| Compound | Symmetry | System | Functional | Computed band gap [eV] |
|---|---|---|---|---|
| NaMnSi₂O₆ pyroxene | - | - | DFT-HSE06 | 3.00 |
| SrTe2O7 | P212121 | - | DFT-HSE06 | 3.43 |
| hexagonal B₁₀O₉N₄ | P-6, no. 174 | start: r²SCAN | GW (G₀W₀@r2SCAN) | 7.20 |
| rhombohedral ZnAlPSe | R3m, no. 160 | - | DFT-HSE06 | 2.71 |